With DFT (r2SCAN), we obtain for BiHfSbO6 [P-31c, trigonal] a formation energy from the elements of -2.2 eV per atom.